Calculated properties

| formula | space group | system | method | result |
|---|---|---|---|---|
| scheelite CaWO₄ | - | N_{O} | HSE06 | (3+/2+) level relative to the valence band maximum 0.87 eV; (3+/2+) level's depth below the conduction band minimum 4.82 eV; (2+/1+) level relative to the valence band maximum 1.57 eV; (2+/1+) level's depth below the conduction band minimum 4.12 eV; (1+/0) level relative to the valence band maximum 2.03 eV; (1+/0) level's depth below the conduction band minimum 3.66 eV |
| Ta₁₁Ru | Immm | (011)-oriented surface, Ta termination above Ru and, on the other side, Ta termination above Ta, Ta, Ta, Ta and Ta | r²SCAN | surface energy averaged over both terminations 2.97 J/m²; azimuthally averaged mean surface stress (tensile > 0) 2.7 N/m |
| Ba5Nb2O10 | Cmc21 | (110) surface, ending in half a plane of Ba4O2 over O, from the bulk band edges | r²SCAN | E_vac − E_CBM 0.94 eV |
| SmAgSi | P6̄2m | (0001)-oriented surface, Ag₃Si₂ termination above Sm₃Si | r²SCAN | electron work function 4.76 eV |